DFT results

Compound, Space group, Case, Functional, Remark, Electron effective mass m* [m_0]
RbVN₂, Fd3̄m, -, GGA-PBEsol, -, 0.20
C₂₂H₁₄N₂O₂S, C2/c, (100)-plane biaxial strain: -0.8%, r2SCAN+D3(BJ), doubtful, 3.63
SrSnS2, Pmc21, -, mBEEF, -, 0.21
C₁₆H₁₂Te₂, P2₁/c, -, r2SCAN+rVV10, doubtful, 7.24